formula & symmetry & theory & E_f [eV atom⁻¹] \\
\hline
Ca3MnCuO5 & Imm2 & AM05 & -2.26 \\
MoRu2Ni & P-6m2 & vdW-DF-cx & 0.12 \\